Simulation summary

4H-SiC (P63mc), Tc on Si's site, 4H polytype, charge +1, spin 1, on the quasi-cubic site of Si, about C3v symmetry, nucleus: C with 4 Si at 1.89 to 1.92 Å, 3.08 Å from the atom with the most spin / r2SCAN on HSE06 geometries (remark: in a test radical the isotropic part was over 25% off the all-electron value) / isotropic ¹³C hyperfine coupling a -1.38 MHz / axial ¹³C hyperfine coupling b (A∥ = a + 2b) 0.59 MHz
C (Fd-3m), S on C's site, charge -1, spin 1/2, about C2v symmetry, nucleus: C with 4 C at 1.54 to 1.55 Å, 4.57 Å from the atom with the most spin, mean of 2 alike / r2SCAN on HSE06 geometries (remark: probably depends on the cell's size; in a test radical the isotropic part was over 25% off the all-electron value) / isotropic ¹³C hyperfine coupling a 17.0 MHz / axial ¹³C hyperfine coupling b (A∥ = a + 2b) -0.14 MHz